Calculated properties

According to r²SCAN+rVV10, initially bare Cu(100), after adsorbing 1.0 O per nm² (1.01 nm² cell) has a mean Bader charge before the modification (surface Cu bonded to 1 O of the added atoms) of -0.02 e, a mean Bader charge after the modification (surface Cu bonded to 1 O of the added atoms) of 0.23 e, a mean length of the intact back bonds to Cu before the modification (surface Cu bonded to 1 O of the added atoms) of 2.499 Å and a mean length of the intact back bonds to Cu after the modification (surface Cu bonded to 1 O of the added atoms) of 2.534 Å. At the G0W0@r²SCAN + r²SCAN relaxation energies level, a S atom occupying an O lattice site in C-type Sc2O3 (remark: the host's gap may be too narrow; not converged with the cell's size; not checked against measurements) shows a transition level above valence band (+2/0) of 2.12 eV. According to DFT (r2SCAN), the Σ53 (6-41)[11-2] symmetric tilt grain boundary in bcc W (remark: not checked against measurements) has a work of separation of 4.91 J/m². At the B2GP-PLYP-D3(BJ)//ωB97X-D3(BJ) level, the gas-phase dissociative electron attachment e⁻ + Me2C=CH2 → CH3C(CH)CH3 + H⁻ (parent molecule: isobutene) (remark: not checked against measurements) shows a thermochemical threshold energy at 0 K of 4.21 eV.